{"compound": "SiP", "space_group": "I4/m", "method": "r2SCAN", "bulk modulus [GPa]": 40}
{"compound": "Ag₄Ni₂(TeO₆)(TeO₃)", "space_group": "Cm", "method": "r2SCAN+U", "bulk modulus [GPa]": 60}
{"compound": "Ba3Al2TiO4(BO3)2F2", "space_group": "Amm2", "method": "r2SCAN", "bulk modulus [GPa]": 136}
{"compound": "Li₄Ag₂Te₃", "space_group": "P3̄m1", "method": "r2SCAN+D4", "bulk modulus [GPa]": 34}
{"compound": "Ba₃Y₄O₉", "space_group": "R3", "method": "r2SCAN", "bulk modulus [GPa]": 112}
{"compound": "Cu₂HfTa₂WO₁₁", "space_group": "C2/c", "method": "r2SCAN+U", "bulk modulus [GPa]": 183}
{"compound": "CrRu₅B₁₂", "space_group": "P6̄m2", "method": "r2SCAN", "bulk modulus [GPa]": 307}
{"compound": "Rb₃NiO₂(O₂)", "space_group": "C2/m", "method": "r2SCAN+U", "bulk modulus [GPa]": 33}
{"compound": "antifluorite Ca₂Si", "method": "r2SCAN", "bulk modulus [GPa]": 39}
{"compound": "Mg2AlN2", "space_group": "P-3m1", "method": "r2SCAN+rVV10", "bulk modulus [GPa]": 95}
{"compound": "PtGe₂", "space_group": "Pnnm", "method": "r2SCAN", "bulk modulus [GPa]": 126}
{"compound": "ZnSc₈Hf₆N₁₅", "space_group": "R3m", "method": "r2SCAN", "bulk modulus [GPa]": 228}
{"compound": "LuScBr₄Cl₂", "space_group": "C2/m", "method": "r2SCAN+rVV10", "bulk modulus [GPa]": 21}
{"compound": "WBSe₃", "space_group": "R3m", "method": "r2SCAN+rVV10", "bulk modulus [GPa]": 52}
{"compound": "AgBi₅Te₂", "space_group": "R3m", "method": "r2SCAN+rVV10", "bulk modulus [GPa]": 38}
{"compound": "FeGa₂N₃", "space_group": "I4̄m2", "method": "r2SCAN", "bulk modulus [GPa]": 189}